Simulation summary

formula & case & functional & remark & standard deviation of the full EPR spectrum due to In, Ga and H hyperfine splittings [mT] & RMS field spread σ$_{B}$ of the whole In, Ga and H EPR hyperfine pattern about its center of gravity (largest single-nucleus contribution excluded) [mT] & normalized participation ratio of the spin density (~170-atom cell) \\
\hline
amorphous InGaZnO$_{4}$ & O vacancy holding two H (charge +1; as H2; the missing O was bonded to 2 In and 1 Ga; nearest metals In at 2.1 Å, Ga at 2.3 Å, In at 3.0 Å, Ga at 3.7 Å and Ga at 3.8 Å) & HSE06 on r2SCAN geometries & not checked against measurements; a learned potential made the glass; it may ionize in a larger cell; this form is never the stable one in HSE06 & 695.4 & 21.0 & 0.022 \\